First-principles data

Compound & Symmetry & Method & Result \\
\hline
Ca2RuH6 & Fm-3m & r2SCAN+rVV10 & bulk modulus B0 63 GPa \\
La3Sc2AsS6 & Cmc21 & r2SCAN+rVV10 & total magnetic moment per atom 0.00 μ_B/atom \\